Calculated properties

r2SCAN+rVV10 run on Co3Sn3As4 (P21/c) finished: density = 7.86 g/cm³, energy above competing phases = 36 meV/atom, cohesive energy = 3.91 eV/atom, states at Fermi level = 0.29 per eV per atom
r2SCAN+U run on triclinic SrBiCoSbO6 (P-1, triclinic) finished: volume = 13 Å³/atom